## pristine AlN(10-10), In atom (in CH3In; bonded to C, and to 2 N of the surface) of reacted InMe3 (split into CH3In (on N) and 2 × CH3 (on Al)), 1.08 nm⁻² coverage
PBEsol ΔSCF on r²SCAN+rVV10 geometries results
remark: not checked against measurements; other products may be lower
In 3d5/2 chemical shift with respect to In bonded to 3 C in trimethylindium (TMI) vapor: -0.33 eV